First-principles data

C14 Al2Hf (P63/mmc), neutral B_i center, cell size N_atoms = 36 by PBE -> density of states within about 0.4 eV of the Fermi level 0.369 states/eV per atom
As3BrI2Nb3 (Cm) by LDA (remark: doubtful: it includes the strain energy of another functional's geometry) -> formation energy -0.41 eV/atom
ordered In0.5Ga0.5P (P3m1) by HSE06@PBE -> theoretical band gap 1.18 eV [measured: In0.5Ga0.5P (phase not stated): band gap = 1.8 eV]
CdCl4Mn (P2/m) by LDA (remark: doubtful) -> electron effective mass 1.34 m_e
(11-20)-oriented AsGaILi surface (R3m), film 6.2 angstroms in thickness by PBE -> electron affinity 4.10 eV
AgCuSn (I4/mmm) by r²SCAN -> density of states within about 0.4 eV of the Fermi level 0.316 states/eV per atom
(001)-oriented fcc nickel surface, film 5.3 angstroms in thickness by PBEsol -> density of states within about 0.2 eV of the Fermi level 1.690 states/eV per atom, spin polarisation near the Fermi level -78.28 %, largest spin moment on one atom 0.780 μB
Al5AsGaSb5 (Pmm2) by PBE -> electron effective mass 0.08 m_e
Pt3Au2Cu (C2/m), (100) surface, 17.3 Å film by PET-MAD-S 1.6 (machine-learned potential) -> surface energy 1.64 J/m2
Sb2Se2Te (R3m), sheet, 2 layers by r2SCAN+D3(BJ) (remark: doubtful) -> electron affinity 5.01 eV
GePb3ScTa (C2) by PET-OMAD-S (machine-learned potential) -> formation energy 0.08 eV/atom
BGaP2 (R3m), neutral V_P center (next to 3 B and 1 Ga), 28-atom simulation cell, with respect to the elemental phases by PBEsol -> formation energy 3.52 eV